Compound  Symmetry  System  Method  Remark  Result
SnMoSe4  P2/m  -  rev-vdW-DF2  -  volume per atom 23.5 A^3/atom
C  -  2D sheet  SCAN  without LO-TO splitting  top zone-centre optical mode 1591 cm^-1